First-principles data

Q: What does r2SCAN+rVV10 give for sodium chloride (100)/ceria(110), lattice match 2?
A: The ideal work of separation is 0.400 J/m², the shortest nearest-neighbor distance across the interface is 2.47 Å and the dipole potential step across the interface is 0.431 eV.

Task: estimate the r2SCAN+rVV10 result for La2GeI2(0001)/germanium(111).
Answer: ideal work of separation 0.250 J/m², shortest nearest-neighbor distance across the interface 3.46 Å and dipole potential step across the interface -0.361 eV